SnSbTe3 (#11) was studied in r2SCAN+rVV10, where its interband ε2 (0.5 eV) equals 26, its interband ε2 (0.75 eV) equals 19, its interband ε2 (1 eV) equals 6.8, its interband ε2 (1.25 eV) equals 10, its interband ε2 (1.5 eV) equals 19 and its interband ε2 (2 eV) equals 27. MgFeRhPt (#216) was studied in r²SCAN, where its reflectance (450 nm) equals 56 %, its reflectance (550 nm) equals 54 %, its reflectance (633 nm) equals 56 % and its reflectance (650 nm) equals 57 %. Within r²SCAN, Ni4PdSe8 (#12) is found to have a net magnetic moment of 0.00 μB per atom. Within r²SCAN, Au2In3 (#194) is found to have a states at the Fermi level per eV per atom of its element (Au 5d) of 0.072, a states at the Fermi level per eV per atom of its element (In 5s) of 0.092 and a states at the Fermi level per eV per atom of its element (In 5p) of 0.40.